First-principles data

r2SCAN+rVV10 predicts that Ba3La5Ga12 (P-6m2) has a net magnetic moment μ of 0.06 μB/atom.
r2SCAN+rVV10 predicts that Rb2NaAsCl6 (Fm-3m) has a net magnetic moment μ of 0.00 μB/atom.
DFT-LDA gives Mg2As2O7 (P21/c) a net magnetic moment μ of 0.00 μB/atom.
RPBE gives the (111) face of LuRh2 Laves phase a RPBE adsorption energy of N of -0.54 eV, a RPBE adsorption energy of O of -1.68 eV and a RPBE adsorption energy difference E_ads(N) − E_ads(O) of 1.14 eV.
HSE06 hybrid DFT predicts that Zn2Be2SeS3 (Pmn21) has a calculated band gap Eg of 4.10 eV.
G0W0@r2SCAN, before the exciton predicts that SiC (I4cm) has a calculated QP gap Eg (G₀W₀, no e–h interaction) of 3.62 eV.
r2SCAN meta-GGA predicts that the (30-34) face of Ca5Si3 (P6_3/mcm) has a surface energy per unit area of 0.65 J m⁻².
HSE06 hybrid DFT gives Sn3V4O16 (P-1) a calculated band gap Eg of 4.02 eV.
r2SCAN meta-GGA predicts that Cu3HfTa3O12 (R-3) has a crystal density of 8.41 g/cm3, an E_compound − E_competing phases of 19 meV per atom, a cohesion energy of 6.49 eV per atom and a total DOS at the Fermi energy of 0.28 per eV per atom.
r2SCAN meta-GGA gives NiIr11PtCdSn12Bi2 (P3m1) a net magnetic moment μ of 0.00 μB/atom.
r2SCAN meta-GGA predicts that TiAsS2 (P-3m1) has a net magnetic moment μ of 0.00 μB/atom.
r2SCAN+rVV10 gives Rb3Ho2I9 (P6_3/m) a V/N of 57.0 Å3/atom.